{"formula": "BaPt4Au8", "sg": "I4/mmm", "xc": "r2SCAN meta-GGA", "nearest neighbours (Pt–Au) [Å]": 2.74, "nearest neighbours (Ba–Au) [Å]": 3.22}